{"compound": "Ba3F2O12Ta4", "space_group": "R-3m, rhombohedral", "method": "DFT-r2SCAN", "net spin moment [μ_B/atom]": 0.00}
{"compound": "CrO3Yb", "space_group": "Pnma, orthorhombic", "method": "r2SCAN+U", "net spin moment [μ_B/atom]": 0.00}
{"compound": "Sn3Zr5", "space_group": "P63/mcm, hexagonal", "method": "DFT-r2SCAN", "net spin moment [μ_B/atom]": 0.00}
{"compound": "GaPt4Si3", "space_group": "Pm, monoclinic", "method": "DFT-r2SCAN", "net spin moment [μ_B/atom]": 0.00}
{"compound": "CaO6SnTe", "space_group": "P312, trigonal", "method": "r2SCAN+rVV10", "net spin moment [μ_B/atom]": 0.00}
{"compound": "chalcopyrite ZnSiAs2", "space_group": "I-42d", "method": "r2SCAN+D4", "net spin moment [μ_B/atom]": 0.00}
{"compound": "As4Ga2SiZn", "space_group": "I-42m, tetragonal", "method": "r2SCAN+rVV10", "net spin moment [μ_B/atom]": 0.00}
{"compound": "GaSeSi", "space_group": "R-3m, rhombohedral", "method": "DFT-PBEsol", "net spin moment [μ_B/atom]": 0.00}
{"compound": "Nb2O5", "space_group": "C2", "method": "DFT-r2SCAN", "net spin moment [μ_B/atom]": 0.00}
{"compound": "BiScSe3", "space_group": "R3m, rhombohedral", "method": "vdW-DF3-opt2", "net spin moment [μ_B/atom]": 0.00}
{"compound": "Ag16Cu8PtO4(PO4)7", "space_group": "P1", "method": "DFT-r2SCAN", "remark": "the magnetic order is undecided", "net spin moment [μ_B/atom]": 0.02}
{"compound": "CuNaS3Ti", "space_group": "Pnma, orthorhombic", "method": "r2SCAN+rVV10", "net spin moment [μ_B/atom]": 0.00}